{"compound": "otherwise H-covered 4H-SiC(0001)", "system": "reaction Cl* → Cl(g) (desorption of a radical) at a surface Si atom, a neighbouring Si bears H, 0.98 nm² cell", "method": "r²SCAN+rVV10", "length of the Si-Cl bond before it breaks [Å]": 2.07}